DFT results

Q: What does DFT-LDA give for Cs₂TiIBr₄Cl (No. 107)?
A: The formation energy referenced to the I4/mmm phases of Cs₂TiBr₄Cl₂ and Cs₂TiI₂Br₄ is 5.874 meV/atom.